CaAl2Se2Te2 in Cccm by r2SCAN+D3(BJ) => computed electronic band gap 2.5 eV